Within r²SCAN, a Zn atom (bonded to 4 O; 3.74 Å from the defect) at an O vacancy holding two H (charge +2; as one H on metal and a hydroxyl; the missing O was bonded to 2 Ga and 1 Zn; nearest metals Ga at 2.0 Å, Zn at 2.1 Å, Ga at 2.5 Å, Ga at 3.1 Å and In at 3.4 Å) in InGaZnO4 in the amorphous state (remark: such values missed their lab check; a learned potential made the glass) is found to have a quadrupole coupling C_Q of ⁶⁷Zn of -23.9 MHz and a field-gradient asymmetry η of 0.82. Within LAK on r2SCAN geometries, a Zn atom (bonded to 4 O; 3.53 Å from the defect) at an O vacancy holding one H (charge +1; as H on metal; the missing O was bonded to 4 Zn; nearest metals Zn at 1.8 Å, Zn at 2.0 Å, Zn at 2.5 Å, Zn at 3.0 Å and Ga at 3.0 Å) in amorphous Ga-Zn mixed oxide with a molar Ga-to-Zn ratio of 1:2 (remark: such values missed their lab check; a learned potential made the glass) is found to have a quadrupole coupling C_Q of ⁶⁷Zn of 14.1 MHz. Within LAK on r2SCAN geometries, a Zn atom (bonded to 4 O; 3.25 Å from the defect) at an O vacancy (charge 0; the missing O was bonded to 3 In and 1 Zn; nearest metals In at 1.9 Å, In at 2.2 Å, Zn at 2.3 Å, In at 2.3 Å and Zn at 3.2 Å) in amorphous 4:2:3 indium-gallium-zinc oxide (remark: such values missed their lab check; a learned potential made the glass; it may ionize in a larger cell) is found to have a quadrupole coupling C_Q of ⁶⁷Zn of 14.3 MHz. Within HSE06 on r2SCAN geometries, a Zn atom (bonded to 4 O; 3.26 Å from the defect) at an O vacancy (charge 0; the missing O was bonded to 3 In and 1 Zn; nearest metals Zn at 1.9 Å, In at 2.1 Å, In at 2.2 Å, In at 2.7 Å and Zn at 3.3 Å) in amorphous In-Zn oxide (In:Zn = 1:1) (remark: such values missed their lab check; a learned potential made the glass; the structure isn't a minimum in HSE06; it may ionize in a larger cell) is found to have a quadrupole coupling C_Q of ⁶⁷Zn of -17.5 MHz. A Zn atom (bonded to 4 O; 3.44 Å from the defect) at an O vacancy (charge 0; the missing O was bonded to 1 Ga and 3 Zn; nearest metals Ga at 1.6 Å, Zn at 1.6 Å, Zn at 1.9 Å, Zn at 2.5 Å and Zn at 3.3 Å) in amorphous 1:3:6 indium-gallium-zinc oxide was studied in HSE06 on r2SCAN geometries (remark: such values missed their lab check; a learned potential made the glass), where its quadrupole coupling C_Q of ⁶⁷Zn equals 47.9 MHz.